Computed values

AgTaCl6 (R-3, rhombohedral), at 0.5 GPa | GGA-PBEsol | volume per atom 23.5 A^3/atom
Pd2LiSn (Fm-3m, cubic) | HSE | E_f -0.80 eV/atom
PtNi2Zn (I-4m2) | MACE-MPA-0 (machine-learned potential) | G_Hill 65.63 GPa | aggregate Young's modulus Y (VRH) 176.0 GPa | elastic stiffness c11 236.6 GPa | elastic stiffness c12 151.5 GPa | elastic stiffness c13 163.3 GPa | elastic stiffness c33 233.1 GPa
SrPbBr3Cl (Pmm2, orthorhombic) | GGA-PBEsol | maximum phonon frequency at Γ (simulation cell) 162.5 cm^-1
Rb2K2BeAsP (R3m, rhombohedral) | r²SCAN | volume per atom 35.5 A^3/atom
YFeSi (P4/nmm, tetragonal) | r²SCAN | electronic density of states near the Fermi level (within about 0.2 eV) 0.753 states/eV per atom
Ti2S3 (R-3m) | SCAN (remark: doubtful: it includes the strain energy of another functional's geometry) | E_f -1.51 eV/atom
MgCdZn2Te4 (Amm2, orthorhombic) | r2SCAN+D3(BJ) | minimum optical phonon frequency ω_min at the Γ point (imaginary modes negative) 34.82 cm^-1 | one-third of the trace of the high-frequency dielectric tensor 6.952 | orientationally averaged refractive index in the long-wavelength limit 2.637
Cs2PdF6 (P-3m1) | GGA-PBEsol | ε_s 7.0
Ca4Co4BCSi2 (C2/m, monoclinic) | PET-OMat-S (machine-learned potential) | B_0 83 GPa
ordered Ge0.375Si0.625 (R3m, rhombohedral), uniaxial strain ε = -0.8% along [0001] | Tersoff (force field) (remark: without LO-TO splitting) | highest Γ-point phonon frequency 515 cm^-1
Zn2SnO4 (I-42d, tetragonal) | r²SCAN | volume per atom 12.7 A^3/atom
ThSiSe (I4/mmm, tetragonal) | optB88-vdW | electronic density of states near the Fermi level (within about 0.2 eV) 0.170 states/eV per atom
ordered MgTe0.2Se0.8 (Immm, orthorhombic) | r²SCAN (remark: doubtful) | m_e* 0.30 m₀
SrCAs2 (R-3m, rhombohedral) | GGA-PBEsol (remark: without LO-TO splitting) | highest Γ-point phonon frequency 1099 cm^-1
Cd2ZnS2Te (P3m1, trigonal) | GGA-PBEsol | elastic stiffness c44 15.88 GPa | Poisson's ratio from the Hill-averaged bulk and shear moduli 0.353 | isotropic aggregate V_P 3.871 km/s | polycrystalline transverse sound velocity 1.846 km/s | θ_D from the mean sound velocity 209.5 K